Calculated properties

Task: estimate the r2SCAN result for Li2Ac3Rh7 (R3m).
Answer: density 10.44 g/cm³, cohesive energy 4.79 eV/atom and states at Fermi level 0.64 per eV per atom

Q: What does r2SCAN+rVV10 give for Zn2TeSe (R3m)?
A: The density is 5.55 g/cm³, the energy above competing phases is 31 meV/atom and the cohesive energy is 2.79 eV/atom.